## HfGa (Pbcm), r2SCAN structure, axes c < b < a
LAK results
⟨vF⟩: 3.45 ×10⁵ m/s

## Cr3Si-type HgZr3, DFT-r2SCAN optimised crystal structure
HSE results
⟨vF⟩: 4.42 ×10⁵ m/s

## AuCu3-type In3Y, DFT-r2SCAN optimised crystal structure
GGA-PBEsol results
⟨vF⟩: 9.12 ×10⁵ m/s

## tetragonal TlPd5Se (P4/mmm), DFT-r2SCAN optimised crystal structure
HSE results
⟨vF⟩: 5.34 ×10⁵ m/s